Simulation summary

1. Sr₃Pd₂As₃(001) slab in Cmcm, orthorhombic, 7.9 Å thick: DFT (PBEsol) DOS within ~0.2 eV of EF 0.845 states/eV per atom
2. Zr₄NbNi₅Sn₅ in R3m, rhombohedral: rev-vdW-DF2 DOS within ~0.4 eV of EF 0.316 states/eV per atom
3. Ca₂Ir₂InSn₃ in Cm, monoclinic: DFT-LDA calculated band-gap energy 0.00 eV
4. V₁₅Ru in Pm-3m, cubic, neutral C interstitial defect, supercell of 32 atoms, under ruthenium-rich conditions: DFT (PBEsol) energy of formation -0.73 eV
5. Sc₄TiSb₅, (001) slab, approx. thickness: 14 Å, orientation: {100} (parent cubic basis), substitution: Y for outermost Sc: hybrid DFT (HSE06) DOS within ~0.2 eV of EF 0.226 states/eV per atom
6. AuGa₅Te₈ in C2, monoclinic, Br substituting for Te (site 2 of 4), 1/16 substitution: N12 (remark: doubtful) energy of substitution -0.04 eV
7. magnesium diiodide (MgI₂) in R-3m, rhombohedral, isolated sheet, number of layers: 2: r2SCAN+D3(BJ) hole effective mass (harmonic mean over directions) 0.721 m_e
8. Hf₂ZrTaS₈ in P2/m, monoclinic, La substituting for Hf (site 1 of 2), 1/4 substitution: rVV10 energy of substitution 1.06 eV
9. Ti5Ru4Ga in P4/mmm, neutral Ru-on-Ga antisite, 40-atom cell, from the pure elements: DFT (PBEsol) energy of formation -0.63 eV
10. ordered FeAsSb₀.₅P₀.₅ in C2/m, monoclinic: PET-OMat-S (machine-learned potential) mean atomic volume 15.8 Å3/atom
11. BaCuO6I in P312, S substituting for O, 4.17% S: DFT (PBEsol) calculated largest spacing between adjacent energy levels near the Fermi level 0.639 eV, calculated highest occupied to lowest unoccupied eigenvalue gap 0.152 eV
12. CaPd₃Ti₄O₁₂ in Im-3, cubic, vanadium substituting for Ti, 1/8 substitution: DFT (r2SCAN) unit cell dimension a 7.492 Å, average bond length at the dopant site (6 nearest neighbors) 1.944 Å, relative change in volume per atom -0.485 %
13. ordered PbS₀.₅Se₀.₂₅Te₀.₂₅(10-10) slab in R-3m, rhombohedral, 6.2 Å thick: DFT (PBEsol) calculated band-gap energy 0.34 eV
14. 2H-ScCuO2 in P63/mmc, Si substituting for O, 25% Si: vdW-DF2 calculated highest occupied to lowest unoccupied eigenvalue gap 0.000 eV
15. CsYCdBr₆ in P312, trigonal, neutral native Cs interstitial, periodic cell with 27 atoms: DFT-LDA calculated largest spacing between adjacent energy levels near the Fermi level 2.530 eV, calculated highest occupied to lowest unoccupied eigenvalue gap 0.000 eV
16. NpN in Fm-3m, Hf substituting for Np, 1 in 16: MACE-MPA-0 (machine-learned potential) energy of substitution -1.37 eV
17. HfZrGe2 in R-3m: WC DOS within ~0.4 eV of EF 0.276 states/eV per atom
18. RuRh in P-3m1, trigonal: vdW-DF2 DOS within ~0.2 eV of EF 1.074 states/eV per atom, average vF 4.415 10⁵ m/s
19. W₃Ni₂N in P4₁32, cubic, neutral W monovacancy, periodic cell with 24 atoms: optPBE-vdW DOS within ~0.4 eV of EF 0.703 states/eV per atom
20. SrRhGa(101) slab in P4/nmm, tetragonal, 15.0 Å thick: DFT-LDA (remark: doubtful: it includes the strain energy of another functional's geometry) surface energy per unit area 1.21 J/m^2
21. K₂Pb₂Ge₂O₇ in P-3, trigonal, neutral O monovacancy (4-fold site), periodic cell with 26 atoms: hybrid DFT (HSE06) calculated largest spacing between adjacent energy levels near the Fermi level 2.797 eV, calculated highest occupied to lowest unoccupied eigenvalue gap 2.797 eV
22. TaW2Mo5 in I4/mmm, neutral W-on-Ta antisite, 32-atom cell, from the pure elements: r2SCAN+SOC energy of formation 0.57 eV
23. CaHfO3 in Cmcm, La substituting for Ca (4-fold site), 1 in 8: hybrid DFT (HSE06) calculated largest spacing between adjacent energy levels near the Fermi level 5.639 eV, calculated highest occupied to lowest unoccupied eigenvalue gap 0.000 eV
24. AuCu4 in C2/m, neutral Au vacancy, 30-atom cell: EV93 DOS within ~0.4 eV of EF 0.296 states/eV per atom
25. AcZnAsO(101) slab in P4/nmm, tetragonal, 3.8 Å thick: PET-MAD-S 1.6 (machine-learned potential) surface energy per unit area 0.74 J/m^2
26. gallium(II) oxide (GaO), (110) slab, thickness ≈ 9 Å, Al substituted for the outermost Ga: DFT (r2SCAN) work function 4.78 eV
27. stannite copper cadmium tin selenide, Au substituting for Cu, 1/10 substitution: r2SCAN+rVV10 calculated highest occupied to lowest unoccupied eigenvalue gap 0.000 eV
28. Mg₅Cu(10-10) slab in P-62m, hexagonal, 9.2 Å thick: DFT-LDA (remark: doubtful: it includes the strain energy of another functional's geometry) surface energy per unit area 0.87 J/m^2
29. ordered Rb₀.₅K₀.₅N₃ in I422, tetragonal: WC mean atomic volume 17.5 Å3/atom
30. ordered Ta₂Ga₀.₅Al₀.₅C(11-20) slab in P-6m2, hexagonal, 4.6 Å thick: DFT (r2SCAN) surface energy per unit area 2.73 J/m^2
31. LaMnSiN in P4/nmm, tetragonal, neutral Si monovacancy, periodic cell with 32 atoms: hybrid DFT (HSE06) DOS within ~0.4 eV of EF 0.338 states/eV per atom, spin polarization around the Fermi energy -17.24 %, total magnetic moment per cell 27.94 μ_B, largest atomic spin magnetic moment 3.851 μ_B
32. La3Sb2S in P-3m1, (10-10) surface, 15.3 Å film: DFT (PBEsol) work function 3.10 eV